Calculated properties

the reaction Ru(C2H5)Cp(CO)2* → Ru(C2H5)Cp(CO)* + CO* on Ru(0001) precovered with 10.1 O per nm² (cell cross-section 1.59 nm^2) was studied in rev-vdW-DF2 (remark: this method missed its lab check on clean surfaces' barriers), where its activation barrier from the adsorbed reactant equals 0.09 eV and its energy of the transition state less that on the clean surface, both relative to the gas equals 1.54 eV.
the reaction CH3OH* → CH3O* + H* on Mo(110) precovered with 5.3 Cl per nm² (1.12 nm² cell) was studied in optB88-vdW//rev-vdW-DF2 (remark: the same calculation in rev-vdW-DF2 missed its lab check on clean surfaces' barriers; the layer rearranges into a higher form than its reference, and a lower one may exist), where its activation barrier from the adsorbed reactant equals 0.55 eV, its reverse activation barrier from the separately adsorbed products equals 1.70 eV and its energy of the transition state less that on the clean surface, both relative to the gas equals 0.39 eV.
Within optB88-vdW//rev-vdW-DF2, the dissociation of adsorbed HCOOH into adsorbed CHOH and O on Rh(211) with 1.7 preadsorbed Cp ligands per nm² (cell cross-section 1.78 nm^2) (remark: the same calculation in rev-vdW-DF2 missed its lab check on clean surfaces' barriers; the barrier may be too high, as the path starts above the reactants' lowest state; the search may have missed a lower arrangement of the layer) is found to have an activation barrier from the adsorbed reactant of 1.16 eV and a reverse activation barrier from the separately adsorbed products of 1.40 eV.
Within optB88-vdW//rev-vdW-DF2, O2 dissociation (O2* → 2 O*) on Ir(111) with 7.8 preadsorbed CO per nm² (cell cross-section 1.03 nm^2) (remark: the same calculation in rev-vdW-DF2 missed its lab check on clean surfaces' barriers) is found to have an activation barrier from the adsorbed reactant of 0.13 eV, a reverse activation barrier from the separately adsorbed products of 2.26 eV and an energy of the transition state less that on the clean surface, both relative to the gas of 0.31 eV.